r2SCAN+rVV10 predicts that a C atom (bonded to 2 H and 2 C; C-C 1.51 to 1.52 Å) of intact adsorbed BuSH on pristine W(110) (areal coverage of 0.88 per square nanometer) (remark: at best metastable, as a reacted form is lower) has a C-H bond distance of 1.10 Å and a height along the surface normal, measured from the adsorbate-free slab's topmost heavy atom of 3.6 Å.
r2SCAN+rVV10 gives a C atom (in C11H24HfN3; bonded to H, 2 C and Hf; one of 5 alike) of reacted HfCp(NMe2)3 (turned into C11H24HfN3 (with H from the slab, on Hf and O)) on hydroxylated (001) face of monoclinic-phase HfO₂ bearing 7.6 bridging OH groups per square nanometer (areal coverage of 0.95 per square nanometer) (remark: other products may be lower) a C-H bond distance of 1.07 Å, a d_min(C–C) of 1.40 Å, a longest C–C bond length of 1.41 Å, a C-Hf bond distance of 2.68 Å and a height along the surface normal, measured from the adsorbate-free slab's topmost heavy atom of 4.3 Å.
r2SCAN+rVV10 predicts that a C atom (in C2H5Cl3W; bonded to 3 H and C) of the adsorbed product of the step O-WCl4* + BEt3 → O-WEtCl3* + BEt2Cl (earlier: WCl5 binds at O-H and loses Cl as HCl) on SiO₂(101) (α-cristobalite, single SiOH: 4.9 nm⁻²) (areal coverage of 0.61 per square nanometer) (remark: the product may have lower forms) has a C-H bond distance of 1.09 Å, a C–C bond length of 1.53 Å and a height along the surface normal, measured from the adsorbate-free slab's topmost heavy atom of 1.8 Å.
r2SCAN+rVV10 predicts that a C atom (in C4H10O2Sb; bonded to 3 H and C; one of 2 alike) of the adsorbed product of the step O-H* + Sb(OEt)3 → O-Sb(OEt)2* + EtOH on hydroxylated α-Al2O3(0001), with 15.3 bridging OH per nm² (coverage 0.73 per nm²) (remark: the product may have lower forms) has a C-H bond distance of 1.09 Å, a C–C bond length of 1.52 Å and a height along the surface normal, measured from the adsorbate-free slab's topmost heavy atom of 3.4 Å.
r2SCAN+rVV10 predicts that a C atom (bonded to 3 H and Si; one of 6 alike) of intact adsorbed SiMe3(NHSiMe3) on unpassivated germanium (100) in the p(2×2) tilted-dimer structure (areal coverage of 0.78 per square nanometer) has a C-H bond distance of 1.09 Å, a C-Si bond distance of 1.87 Å and a height along the surface normal, measured from the adsorbate-free slab's topmost heavy atom of 3.2 Å.